Crystal & Symmetry & Case & Theory & Remark & Result \\
\hline
amorphous SrTiO3 & - & reaction Sr-O + H2O → Sr-OH + H-O of one molecule with one Sr-O bond, at one 2.63 Å bond picked for a low transition state, with the attacked Sr bonded to 7 O, and the leaving O to 1 Ti and 3 Sr at angles of 90°, 118° and 145° to the bond, before the molecule comes & r2SCAN+rVV10 & a learned potential made the glass & net charge on the attacked Sr by Bader partitioning 1.62 e; leaving O Bader charge -1.28 e \\
NiAl & No. 221 & one N atom captured by the Ni monovacancy, 1 Ni and 4 Al around the nitrogen atom & r2SCAN & - & partial charge on nitrogen from Bader analysis -2.23 e; QTAIM atomic basin volume of N 13.5 Å³ \\